Calculated properties

isolated Co adatom on 2 ML of pseudomorphic Zn on Cu(111) / transition-state theory on RPBE with r2SCAN+rVV10's prefactor (remark: not checked against measurements; the added element's arrangement is assumed; only a scale, as the barrier is under 3 kT) / rate per path of hopping in the easiest direction (400 °C) 1.7e+11 s⁻¹